Cs10Rb2TiPb5Sn3S4(001) surface (No. 1) | r2SCAN+rVV10 (remark: may be polar) | surface energy: 0.2 J/m²
MnSbO(BO3) (Pnma) | r2SCAN+U | formation energy: -2.1 eV per atom